At the HSE06 level, a missing silicon atom near the interface of pseudomorphic Si0.5Ge0.5 on Si(001) (0.7 Å into the Si from interface 1, at a site bonded to 1 Ge + 3 Si) (remark: one site in one model; one charge is only metastable; the defect moves or rebonds away from this site; a nearby site is lower; a lower state of another sort isn't counted; this method missed its lab check; includes rebonding) shows a vertical transition level relative to the valence band maximum of Si0.5Ge0.5, q = 0 → -1 of 0.41 eV, a vertical transition level relative to the valence band maximum of Si0.5Ge0.5, q = -1 → 0 of 0.11 eV and a ΔQ (0/-1) of 11.2 amu^½ Å.
According to HSE06, N on O's site in amorphous In-Ga oxide (In:Ga = 1:2) (at an O site originally bonded to Ga at 1.82 Å, In at 2.10 Å, In at 2.21 Å) (remark: a learned potential made the glass; not checked against measurements, and a related check on crystals missed; one site in one model) has a (-/+) transition level above the valence band of 1.60 eV.
According to rev-vdW-DF2//r²SCAN+rVV10, the etch step (*Ge)SiF3 + *Ge-F → *Ge + *Ge + SiF4(g) (SiF4 leaving, with a neighbour's F; once the site has reacted with 2 F2; Ge in place of two of the site's Si neighbours) on dimer-reconstructed Si(100)-(2×1) surface with each dimer atom capped by one F (1.18 nm² cell) (remark: not checked against measurements) has a ΔE_rxn before desorption of the products of -0.74 eV.
According to r²SCAN+rVV10, O-deficient, La-doped monoclinic ZrO2 (P21/c), 6.25% of cation sites holding La and 1.56% of O sites empty for charge neutrality (clamped to the polar phase's (001) plane at 0% biaxial strain, in its own lowest orientation, one quasi-random Zr30La2O63 cell) (remark: not checked against measurements) has a calculated band gap (counting any defect levels) of 4.0 eV.
At the r2SCAN level, an O atom (bonded to 2 In and 2 Zn; 3.32 Å from the defect) at interstitial H (charge -1; as a hydroxyl; nearest metals Ga at 2.4 Å, Ga at 2.5 Å, Zn at 2.8 Å, Ga at 2.9 Å and Ga at 3.1 Å) in amorphous InGaZnO4 (remark: such values missed their lab check; a learned potential made the glass; metals trap two of the electrons, and in HSE06 such forms are almost never as stable as charge +1) shows a ¹⁷O quadrupolar coupling constant C_Q of 2.30 MHz and an electric-field-gradient (EFG) asymmetry η of 0.81.
According to PBEsol on r²SCAN+rVV10 geometries, a free-standing (100) slab of tetragonal (P42/nmc) HfO2 with 8 cation layers (indexed on a 3.6 × 3.6 × 5.2 Å cell, at -3% biaxial strain, bare) (remark: not checked against measurements; the film left that phase as it relaxed, and what it became depends on the search) has a (E_slab − N·E_bulk)/(2A), with E_bulk at the same strain as the slab of 1.171 J m-2, a ΔE vs. unstrained bulk m-phase (P21/c) of 512.1 meV per cation and a vacuum-level difference ΔE_vac between the two sides (absolute value) of 0.00 eV.
At the r²SCAN+rVV10//rev-vdW-DF2 level, the reaction Ru(acac)(CO)2* → Ru(acac)(CO)* + CO* on Ru(10-15) (acac: acetylacetonate) (remark: this method puts whole depositions too far uphill) shows a reaction energy at infinite separation of the adsorbed species of -0.66 eV.
At the r²SCAN with semicore states level, an O atom (bonded to 1 In and 3 Zn at 1.98 to 2.13 Å) in amorphous In-Ga-Zn oxide (In:Ga:Zn = 2:1:2) (defect-free, quenched sample 2) (remark: such values missed their lab check; a learned potential made the glass; the sign means little, as η is near 1) shows a ¹⁷O quadrupolar coupling constant C_Q of -2.92 MHz.
At the r2SCAN level, an O atom (bonded to 2 In, 1 Ga and 1 Zn; to 1 In, 1 Ga and 1 Zn without the defect; 3.45 Å from the defect) at interstitial H (charge +1; as a hydroxyl; nearest metals Ga at 2.4 Å, Zn at 2.5 Å, Ga at 2.5 Å, Ga at 2.8 Å and In at 2.9 Å) in amorphous In-Ga-Zn oxide (In:Ga:Zn = 2:2:1) (remark: not checked against measurements; a learned potential made the glass; includes a lasting rearrangement of the glass; without the cell's charged background, about 0.2 eV higher per unit of positive charge; with the core hole its sign may differ) shows an initial-state contribution to the O 1s binding energy shift from the average over O atoms in the defect-free film of 0.09 eV and an initial-state oxygen 1s core-electron binding energy minus that of the same atom without the defect of 0.81 eV.
According to RPBE on rescaled rev-vdW-DF2 geometries, F in place of one Ni atom 1.7 Å below the Ni/Si-terminated NiSi(111) surface (axes b < a < c, F relaxes off the site) (remark: the same calculation in rev-vdW-DF2 missed its lab check on pure metals; metastable, as the impurity lies over 1 eV lower away from the site) has a substitution energy with F referenced to HF(g) − ½ H2(g) and Ni to ferromagnetic bulk Ni of 3.31 eV and a segregation energy E_seg with respect to the same type of site at a depth of 4.0 Å (negative if this site is favoured) of -0.15 eV.
At the rev-vdW-DF2 level, Al(CH3)2Br/Mo(111) (remark: this method missed its lab check on binding energies) shows a Gibbs free energy change on adsorption (harmonic) at 200 °C and 10 Pa of -1.94 eV, a Gibbs free energy change on adsorption (harmonic) at 300 °C and 10 Pa of -1.64 eV and a Gibbs free energy change on adsorption (harmonic) at 400 °C and 10 Pa of -1.35 eV.
At the r2SCAN level, O-vacancy defect in a-In-Ga-Zn-O of metal composition In:Ga:Zn = 4:1:1 (atomic) (174-atom sample no. 4) (remark: a learned potential made the glass; not checked against measurements) shows a mean energy over all O sites relative to the most stable form found, charge +2, each only locally relaxed of 1.54 eV and a standard deviation of the energy over all O sites at charge +2, each only locally relaxed of 0.70 eV.
At the binary-encounter-Bethe (BEB) theory on Hartree-Fock orbitals with an ωB97M-V threshold level, gaseous SiF3(NH2) (name: aminotrifluorosilane) (remark: not checked against measurements) shows an electron-impact ionization rate constant (Maxwellian EEDF, T_e = 2 eV) of 4.1e-17 m³/s, an electron-impact ionization rate constant (Maxwellian EEDF, T_e = 3 eV) of 4.4e-16 m³/s, an electron-impact ionization rate constant (Maxwellian EEDF, T_e = 5 eV) of 4e-15 m³/s and an electron-impact ionization rate constant (Maxwellian EEDF, T_e = 10 eV) of 3e-14 m³/s.
According to RPBE//rev-vdW-DF2, the reaction WOCl2* → WCl2* + O* on Si-terminated tetragonal WSi2(112) (remark: this method puts whole depositions too far uphill; the surface itself rearranges) has a reaction energy at infinite separation of the adsorbed species of -0.73 eV.
According to r2SCAN, the Al3Sc(111)/N-terminated TiN(111) coincidence interface with an interstitial F atom (one solute atom per 0.87 nm², matched at 1:4 surface cells, rotated by 0°, TiN strained by -3.4% and -3.4%) (remark: not checked against measurements; an idealized interface, with no sites tried inside the TiN; the fracture surfaces are metastable; the conductor would break within itself first) has an energy to move a solute from an interstitial site in bulk Al3Sc to the Al3Sc fracture surface (negative if bound) of -2.57 eV.
According to HSE06 ΔSCF on r²SCAN+rVV10 geometries, a Zr atom (in C9H17N2Zr; bonded to 2 N and 5 C, and to O of the surface) of the adsorbed product of the step O-H* + ZrCp(NMe2)3 → O-Zr(C5H5)(NMe2)2* + HNMe2 on α-cristobalite SiO2(101) with 4.9 single silanols per nm² (coverage 0.61 per nm²) (remark: not checked against measurements; the product may have lower forms; less sure for a transition metal in a compound) has a core-level Zr 3d5/2 binding-energy shift (relative to Zr bonded to 3 N and 5 C in gaseous ZrCp(NMe2)3) of 0.96 eV.
According to LAK on r²SCAN geometries, an O atom (bonded to 2 In and 1 Ga; 2.67 Å from the defect) at interstitial H (charge +1; as a hydroxyl; nearest metals Ga at 2.4 Å, In at 2.4 Å, Ga at 2.6 Å, Ga at 2.6 Å and In at 2.8 Å) in a-InGaO (In:Ga = 2:1) (remark: such values missed their lab check; a learned potential made the glass; includes a lasting rearrangement of the glass) has a ¹⁷O quadrupolar coupling constant C_Q of 3.74 MHz.
According to r²SCAN+rVV10, single Pt adatom on a free-standing h-BN monolayer containing a single B vacancy (remark: not checked against measurements; leaving the opening costs more) has a cross-layer diffusion barrier starting at the landing site of 1.33 eV.
According to r²SCAN+rVV10, the etch step *Co + *Br → CoBr(g) (the Co is an adatom, and takes Br from the terrace) on Co(0001) bearing 1.2 terrace Br per nm² (0.84 nm² cell) has a ΔZPE of the barrier of -0.01 eV.
At the scalar-relativistic r²SCAN level, a single gas-phase pair of neutral N and W atoms (lowest electronic state found, positive if the W end is positive) shows a μ at 1.1 Å separation of -0.49 D, a μ at 1.2 Å separation of 0.67 D, a μ at 1.3 Å separation of 1.72 D, a μ at 1.4 Å separation of 2.61 D and a μ at 1.5 Å separation of 3.33 D.
At the PBEsol + Boltzmann transport with a constant mean free path level, V2H (I41/amd) (r2SCAN structure) (remark: the same calculation in r2SCAN missed its lab check) shows a Hall carrier density at 295 K from the absolute value of the average Hall coefficient of 3.94 ×10²² cm⁻³ and a Hall mobility per nanometre of carrier mean free path (T = 295 K) of 2.08 cm²/Vs.
At the r²SCAN+rVV10//rev-vdW-DF2 level, CH3N(CH2)CH2/Ni(111) (remark: the same calculation in rev-vdW-DF2 missed its lab check) shows a formation energy relative to CH4(g), NH3(g) and H2(g) of 2.85 eV.
According to r²SCAN ΔSCF on r²SCAN+rVV10 geometries, a Cl atom (bonded to Al, and to Ti of the surface; one of 3 alike) of intact adsorbed AlCl3 on clean (001) face of TiSi2 in the C54 structure (coverage 0.64 per nm²) (remark: its lab check passed, but had no case like this; the thin slab distorts; the surface is metastable, as it has a lower form; at best metastable, as a reacted form is lower; a bond of the surface opens) has a binding energy of the Cl 2p3/2 photoemission line (zero at the Fermi level, calibrated using one measured line) of 199.28 eV.
At the B2GP-PLYP-D3(BJ)//ωB97X-D3(BJ) level, the gas-phase dissociation Ru(CO)3(py) → Ru(CO)2(py) + CO (py: pyridine) (remark: not checked against measurements) shows a bond dissociation energy at 0 K of 1.77 eV.